DFT results

Q: What does optB88-vdW give for CsGeBrI2 (Pmm2)?
A: The me* is 0.55 m_0.

Task: estimate the DFT-LDA result for calcite-type nitrate of soda (-1.5% biaxial strain in the (11-20) plane).
Answer: me* 2.46 m_0

Q: What does rSCAN give for Ge3SiO8 (P2/m) (+2.4% biaxial strain in the (010) plane)?
A: The me* is 0.29 m_0.

Q: What does DFT (PBE) give for MoPtPb2F12 (C2/m) (remark: doubtful: the gap is so narrow that the bands may be inverted)?
A: The me* is 7.20 m_0.

Q: What does DFT (PBE) give for an ultrathin sheet of Ge2SSe?
A: The me* is 0.28 m_0.

Task: estimate the r2SCAN meta-GGA result for In3ClBr2 (P-6m2) (remark: doubtful).
Answer: me* 0.43 m_0

Q: What does GLLB-SC give for cubic potassium cadmium trifluoride (Pm-3m)?
A: The me* is 0.53 m_0.

Task: estimate the DFT (PBE) result for Zn6CN2Te (Pmn21).
Answer: me* 0.13 m_0

Q: What does DFT (PBE) give for As2TaNbO8 (Pm)?
A: The me* is 1.84 m_0.

Task: estimate the DFT (PBEsol) result for CdZnSiO4 (Imma).
Answer: me* 0.28 m_0

Task: estimate the PBE+D3(BJ) result for Pb2BrI3 (P3m1).
Answer: me* 0.40 m_0

Q: What does DFT (PBEsol) give for K4Cl3Br (R-3m)?
A: The me* is 0.42 m_0.

Q: What does DFT-LDA give for M'-YTaO4 (P2/c) (+2% biaxial strain in the (010) plane, other dimensions held) (remark: doubtful: the result may have an error that comes from the set-up or the analysis)?
A: The me* is 1.86 m_0.

Task: estimate the r2SCAN meta-GGA result for Sn3TiS3Se5 (P3m1) (+1% biaxial strain in the (0001) plane) (remark: doubtful).
Answer: me* 0.84 m_0

Task: estimate the RPBE result for Ga3AlN4 (Pm).
Answer: me* 0.21 m_0

Q: What does optB88-vdW give for an ultrathin sheet of SnSSe (-1.2% uniaxial strain along a shortest lattice vector)?
A: The me* is 0.36 m_0.